Computed values

Crystal, Space group, System, Theory, Remark, Result
gaseous ClNO⁺, -, "doublet, in loosely held pieces, cation of: nitrosyl chloride", ωB97X-D3(BJ), -, charge on the N atom from Hirshfeld population analysis (HPA) 0.46 e; charge on the O atom from Hirshfeld population analysis (HPA) 0.35 e; charge on the Cl atom from Hirshfeld population analysis (HPA) 0.19 e; Hirshfeld spin on N 0.00; Hirshfeld spin on O -0.01; Hirshfeld spin on Cl 1.02
a-In–Ga–Zn–O with cation ratio In:Ga:Zn = 1:1:2, -, "Zn atom (bonded to 4 O at 1.94 to 2.19 Å), sample 2, generated by quenching, no defect introduced", r²SCAN with semicore states, such values missed their lab check; a learned potential made the glass, ⁶⁷Zn quadrupole coupling constant (C_Q) 26.0 MHz
"Rh(CH2CHCH2)* dissociation to Rh(CH2CCH2)* + H* on Si-terminated RhSi(011), a MnP-type structure indexed with b < a < c", -, -, harmonic transition-state theory on RPBE//rev-vdW-DF2, "the barrier may be too low, as DFT didn't follow the whole path", log10 of the rate constant of the forward reaction in s⁻¹ at 200 °C 0.4; log10 of the rate constant of the forward reaction in s⁻¹ at 300 °C 2.8; log10 of the rate constant of the forward reaction in s⁻¹ at 400 °C 4.5; log10 of the reverse reaction rate per site in s⁻¹ at unit coverages and 300 °C 10.9
fcc Rh(111) / 1 atomic plane of bcc Mo(110) / fcc Rh(111) junction, -, "films in order from the bottom, supercell of 6/5/6 surface cells, strained ≤ 3% to match, close-packed rows of each film at 19° then 19° to those of the film below, lower and upper leads as twin variants", DFT-r2SCAN, an idealized interface; a layer is distorted or partly rebuilt, out-of-plane separation Δz between adjacent Mo and upper Rh layers 2.16 Å; shortest molybdenum–rhodium distance between the molybdenum and the rhodium on top of it 2.62 Å
ScSi(130) slab, #63, "outer planes as cut: Si/Si/Sc/Sc at depths of 0.0/1.3/1.7/2.1 Å, axes: 4.0 × 9.9 × 3.7 Å", rev-vdW-DF2, not checked against measurements, workfunction 5.24 eV
Cl + Xe system (two neutral atoms in free space), -, lowest unrestricted SCF solution located, scalar-relativistic PBE0, unlike r2SCAN's, 2M_S at R = 0.25 Å 3
the reaction Ru(cod)(CO)3(g) + 10 H2(g) → Ru(s) + 3 CO(g) + 8 CH4(g), -, "cod: 1,5-cyclooctadiene", ωB97M-V with measured sublimation enthalpies, this method missed its lab check, heat of reaction at 298 K (ΔH) -6.57 eV
gaseous MgCpBr, -, name: bromo(cyclopentadienyl)magnesium, binary-encounter-Bethe (BEB) theory on Hartree-Fock orbitals with an ωB97M-V threshold, not checked against measurements, total ionization cross section at an incident electron energy of 10 eV 0.277 Å²; total ionization cross section at an incident electron energy of 12 eV 1.49 Å²; total ionization cross section at an incident electron energy of 15 eV 3.74 Å²; total ionization cross section at an incident electron energy of 20 eV 7.54 Å²; total ionization cross section at an incident electron energy of 30 eV 12.6 Å²; total ionization cross section at an incident electron energy of 50 eV 16.4 Å²